Within GGA-PBEsol, a (010) slab of cadmium zinc oxide CdZnO2 (Pmc21) (18.0 Å thick) is found to have a VBM depth below vacuum of 5.60 eV.

A (11-20) slab of AsIn2N (R3m) (5.8 Å thick) was studied in GGA-PBEsol, where its VBM depth below vacuum equals 4.84 eV.